When the reaction F* + H* → HF (ligand's removal by adsorbed hydrogen; following HF → F* + H*) on clean Al(111) (in-plane supercell area 1.10 nm²) is calculated with rev-vdW-DF2//r2SCAN+rVV10 (remark: not checked against measurements), the reaction energy (to the separated products) is 1.21 eV, the reaction energy (to the adsorbed products, before desorption) is 1.06 eV and the desorption energy of the gaseous product is 0.15 eV.